{"formula": "ZnTe", "sg": "R-3m, No. 166", "case": "ultrathin sheet, 3 layers", "xc": "PBEsol+D3(BJ)", "electron affinity [eV]": 4.31, "lab value": "ZnTe (F-43m): electron affinity = 3.5 eV (approximate value)"}
{"formula": "Pt3Ag5 (110)", "sg": "P4/mmm, No. 123", "case": "9.9 Å film", "xc": "r²SCAN", "surface energy [J/m²]": 1.33}
{"formula": "Ti8C5", "sg": "R-3m", "case": "Cl substituting for C (site 2 of 3), 5% Cl", "xc": "MVS", "density of states within about 0.4 eV of the Fermi level [states/eV per atom]": 0.438}
{"formula": "FrScSe2", "sg": "P63/mmc", "case": "(11-20) surface, 10.0 Å film", "xc": "GGA-PBEsol", "surface energy [J/m²]": 0.39}
{"formula": "Ge4SiC", "sg": "I-4m2, No. 119", "case": "neutral Si interstitial (Si_i), 30-atom cell", "xc": "HSE", "density of states within about 0.4 eV of the Fermi level [states/eV per atom]": 0.015}
{"formula": "MgVCo2", "sg": "P4/mmm, No. 123", "case": "neutral Co antisite on the vanadium site (Co_V), 32-atom cell", "xc": "LDA (VWN)", "density of states within about 0.4 eV of the Fermi level [states/eV per atom]": 1.064, "spin polarisation near the Fermi level [%]": -5.05, "net spin moment of the cell [μB]": 7.533, "largest spin moment on one atom [μB]": 1.490}
{"formula": "HfAuAg (100)", "sg": "P4/nmm, No. 129", "case": "10.3 Å film", "xc": "HISS+SOC", "remark": "doubtful", "density of states within about 0.2 eV of the Fermi level [states/eV per atom]": 0.398}
{"formula": "Y5CuIn4", "sg": "P4/mmm, No. 123", "xc": "HSE", "theoretical band gap [eV]": 0.00}
{"formula": "Sr2Ga2Ge", "sg": "C2/m", "xc": "PET-MAD-S 1.6 (machine-learned potential)", "volume [Å³ per atom]": 27.0}
{"formula": "Pt4AuCu (110)", "sg": "P4/mmm, No. 123", "case": "3.9 Å film", "xc": "AM05", "remark": "doubtful: it includes the strain energy of another functional's geometry", "surface energy [J/m²]": 2.26}
{"formula": "UCuGa (10-10)", "sg": "P63/mmc, No. 194", "case": "4.0 Å film", "xc": "LDA", "surface energy [J/m²]": 1.78}
{"formula": "Ba4Ni", "sg": "Fdd2, No. 43", "case": "neutral vacancy on the Ba sublattice (VBa) (13-fold site), 30-atom cell", "xc": "r²SCAN", "mean outward shift of the defect site's first shell of neighbours [Å]": 0.222, "largest shift of a host atom [Å]": 0.226}
{"formula": "SrAl (11-20)", "sg": "R-3m, No. 166", "case": "6.7 Å film", "xc": "GGA-PBEsol", "density of states within about 0.2 eV of the Fermi level [states/eV per atom]": 0.884}
{"formula": "GaAl3As4", "sg": "P3m1, No. 156", "case": "neutral Al antisite on the As site (AlAs) (site 4 of 4), 32-atom cell, from the pure elements", "xc": "MACE-MPA-0 (machine-learned potential)", "formation energy [eV]": 2.49}
{"formula": "AgSbTe2", "sg": "C2/m", "xc": "HSE", "remark": "doubtful: it includes the strain energy of another functional's geometry", "formation energy [eV per atom]": -0.11, "lab value": "AgSbTe2 (Fm-3m): formation enthalpy = -44.5 kJ/mol (298 K, EMF)"}
{"formula": "Ag3PdAu2Sn8", "sg": "Pm", "xc": "r²SCAN", "mean distance from Pd to its 8 nearest neighbours [Å]": 2.814, "mean distance from Ag to its 8 nearest neighbours [Å]": 2.896}